We ran linear response in PBEsol on LiScMgPt (space group F-43m) and found that its electron-phonon mass enhancement parameter λ is 0.46.
We ran linear response in PBEsol on Ac$_{2}$AgCd (space group #225) and found that its electron-phonon mass enhancement parameter λ is 0.72.